Simulation summary

La3In2 (Immm) | MACE-MPA-0 (machine-learned potential) | lowest q = 0 optical phonon frequency ν_opt (minus sign if imaginary) 21.37 cm⁻¹